Calculated properties

[DFT-PBEsol] Pb2ZrGeO6 (space group Amm2): electron effective mass m* = 0.59 m0
[DFT (LDA)] orthorhombic Al3P2As (space group Imm2), +0.8% equibiaxial strain in (001): total energy per atom referenced to zero strain = 0.956 meV per atom, average in-plane stress (tensile positive) = 0.957 GPa
[DFT-PBE] GaScN2 (space group Cm): ρ_calc = 4.520 g/cm^3, mean NN distance = 2.009 Å, lattice constant a = 12.02 Å, unit-cell edge length b = 3.382 Å, cell length c = 7.895 Å, β (conventional cell) = 101.6 degrees
[PBE+D3(BJ)] monoclinic Te2As2S (space group C2/m), +1.2% equibiaxial strain in (100): distance from tellurium to the furthest atom in its first coordination sphere = 3.041 Å, (100) out-of-plane strain = -0.703 %